Calculated properties

r²SCAN+rVV10 predicts that trigonal PbLi2TeO6 in P312 has an energy of formation of -1.51 eV per atom.

learned potential, on a structure that it relaxed and DFT didn't gives the (110) face of tetragonal Mn3Ge in P42/n (slab: large) an adsorption energy of O by a learned potential, on a structure that it relaxed and DFT didn't of -0.35 eV.